| formula | method | minimum interfacial distance [Å] | interfacial dipole energy [eV] |
|---|---|---|---|
| Pnma Cr3C(010) on P63/mmc MoTe2(0001) | r2SCAN+rVV10 | 2.54 | 0.08 |
| P42/mnm CrO2(100) on C2/m SrBi2O4(100) | r2SCAN+rVV10 | 2.91 | 1.37 |